Formula & Case & Theory & Remark & O K-edge XAS peak position (5th of 5 peaks) [eV] \\
\hline
amorphous In-Ga-O with In:Ga = 1:1 & O atom (neighbours In at 2.04 Å (which has 5 O), In at 2.05 Å (6 O), In at 2.16 Å (5 O)), defect-free quenched configuration #6, spectral broadening 1 eV, measured ZnO peak used as the energy calibration standard & r2SCAN with a full core hole & such values missed their lab check; a learned potential made the glass & 547.1 \\